Task: estimate the rMS-RPBEl result for Ga3AlPN2As (Pm).
Answer: alloy formation enthalpy from the Pm parent compounds Ga3AlP3As and Ga3AlN3As 22.38 meV/atom